Calculated properties

r2SCAN+rVV10 run on Pd2(SeO3)(TeO3) (Pm) finished: E_form = -0.8 eV atom⁻¹
HSEsol run on Ba23HgSb8(BO3)8 (P3m1) finished: E_form = -2.4 eV atom⁻¹
r2SCANh run on K2MgGe (Cmcm, orthorhombic) finished: E_form = -0.2 eV atom⁻¹
r2SCAN+rVV10 run on GeSi3H2Br2 (Pm) finished: E_form = -0.2 eV atom⁻¹
hybrid DFT (HSE06) run on Ti2GeO6 (Ibam, orthorhombic) finished: E_form = -2.7 eV atom⁻¹
DFT (r2SCAN) run on CsPt3O6 (Cmcm) finished: E_form = -0.8 eV atom⁻¹
DFT (r2SCAN) run on Zr3Ti3Pb2B (P-62m) finished: E_form = -0.4 eV atom⁻¹
DFT (r2SCAN) run on V7S8 (P-1) finished: E_form = -1.3 eV atom⁻¹